{"formula": "As1 P3", "sg": "R3", "xc": "hybrid DFT (HSE06)", "net magnetization [μ_B/atom]": 0.00}
{"formula": "Al1 As1 Be1 Te1", "sg": "R3m", "xc": "DFT (r2SCAN)", "calculated density [g cm⁻³]": 4.33, "energy relative to competing phases [meV/atom]": 18, "cohesive energy of the solid [eV atom⁻¹]": 3.66}
{"formula": "Au1 Cu1 O2", "sg": "P21/c", "case": "temperature: 300", "xc": "Boltzmann equation in r2SCAN+U", "κ_l,avg (300 K, phonon BTE, r2SCAN+U) [W/(m·K)]": 11.59, "smallest principal value of the lattice thermal conductivity tensor at 300 K from the Boltzmann transport equation with r²SCAN+U [W/(m·K)]": 9.38, "ratio of maximum to minimum directional lattice thermal conductivity at 300 K from the Boltzmann transport equation with r2SCAN+U": 1.61, "mean phonon Γ/ω at 300 K (r2SCAN+U BTE) [%]": 0.97, "wave-like tunneling fraction of the lattice thermal conductivity at 300 K from the Boltzmann transport equation with r2SCAN+U [%]": 1.32}
{"formula": "Ag2 Cr1 F6", "sg": "P321", "xc": "hybrid DFT (HSE06)", "theoretical minimum vertical gap between the valence and conduction bands [eV]": 0.13}
{"formula": "K1 Li2 Mg2 Na1 S8 Si2", "sg": "Pca21", "case": "(100) face", "xc": "r2SCAN+rVV10", "remark": "perhaps lowered by a distortion", "surface energy σ [J/m2]": 0.53}
{"formula": "As3 Ga3 Ge1", "sg": "R3", "case": "(41-50) face", "xc": "DFT (r2SCAN)", "surface energy σ [J/m2]": 0.75}
{"formula": "N2 Sr1", "sg": "I4/mmm", "xc": "r2SCAN+rVV10", "formation energy per atom [eV atom⁻¹]": -0.73}
{"formula": "Au5 Mg4 Ta2 W1", "sg": "P4/mmm", "case": "spin-orbit: if heavy", "xc": "Ziman's formula (on r2SCAN's electron-phonon coupling, with PBEsol's spin-orbit correction)", "relative increase in electron-phonon resistivity with temperature at 300 K in r²SCAN (spin-orbit correction included, if any) [% per K]": 0.345}
{"formula": "Al3 Li1", "sg": "I4/mmm", "case": "(112) face", "xc": "DFT (r2SCAN)", "surface energy σ [J/m2]": 0.70}
{"formula": "NaCa2GdFe4Ti8O24", "sg": "Pmm2", "xc": "r2SCAN+U, with HSE06's ε∞", "top of the phonon spectrum at Γ with the LO–TO correction applied [cm^-1]": 807, "maximum refractive index n over all polarization directions": 2.36}
{"formula": "Ba2 Hg1 O6 Te1", "sg": "Fm-3m", "xc": "r2SCAN+rVV10", "elastic shear modulus [GPa]": 39.7, "tensile modulus [GPa]": 108}
{"formula": "Hf1 O1 Zr1", "sg": "P21/c", "case": "(001) face", "xc": "DFT (r2SCAN)", "surface energy σ [J/m2]": 2.03}
{"formula": "Al1 P1 Te4", "sg": "P-42c", "xc": "r2SCAN+rVV10", "cell volume per atom [Å³/atom]": 34.8}
{"formula": "Mn2GeAs3", "sg": "Imm2", "xc": "r2SCAN, quasi-harmonic to first order", "average linear CTE at 300 K (r2SCAN) [ppm/°C]": 2.9, "linear thermal expansivity α averaged from 300 K to 1000 K using the r2SCAN meta-GGA [ppm/°C]": 3.5, "thermodynamic Gruneisen parameter γ_th at T = 300 K from the r2SCAN meta-GGA": 0.30, "(∂P/∂T)_V at 300 K (r2SCAN) [MPa/K]": 0.50}
{"formula": "Be1 Cd1 S2", "sg": "I-42d", "case": "carriers: holes", "xc": "PBEsol, with HSE06's band energies", "μ_h (best axis, full matrix elements) [cm²/(V s)]": 39, "hole mobility perpendicular to the c axis in a tetragonal, trigonal or hexagonal crystal [cm²/(V s)]": 34, "mobility of holes in the c direction for tetragonal, trigonal or hexagonal symmetry [cm²/(V s)]": 39, "weighted hole mobility μ(m*_DOS/m_e)^(3/2) [cm²/(V s)]": 33, "hole transport relaxation time τ_h [fs]": 19, "thermopower magnitude at a hole density of 10¹⁸ cm⁻³ from the same model [uV/K]": 480}
{"formula": "Mn1 Sn4", "sg": "Im-3m", "xc": "DFT (r2SCAN)", "K_0 [GPa]": 54}